Computed values

COOH* → CO* + OH* on Rh(100) by harmonic transition-state theory on RPBE//rev-vdW-DF2 (remark: the saddle is mainly another motion than the bond's breaking) -> log10 of the forward rate constant in s⁻¹ (200 °C) 9.1, log10 of the forward rate constant in s⁻¹ (300 °C) 9.9, log10 of the forward rate constant in s⁻¹ (400 °C) 10.5, log10 of the backward rate constant in s⁻¹ (300 °C, per site at unit coverages) 1.9
reaction Ru(Me-amd)2(CO)2* + O* → Ru(CH3NC(CH3)NCH2)(Me-amd)(CO)2* + OH* on Ru(10-15) precovered with 5.9 O per nm², 1.69 nm² cell, Me-amd: N,N'-dimethylacetamidinate by harmonic transition-state theory on rev-vdW-DF2 (remark: this method missed its lab check on clean surfaces' barriers; the layer rearranges into a higher form than its reference, and a lower one may exist; the search may have missed a lower arrangement of the layer; may be too fast, as any rise to the separated fragments isn't counted) -> log10 of the forward rate constant in s⁻¹ (200 °C, per site at unit coverages) -4.1, log10 of the forward rate constant in s⁻¹ (300 °C, per site at unit coverages) -1.1, log10 of the forward rate constant in s⁻¹ (400 °C, per site at unit coverages) 1.0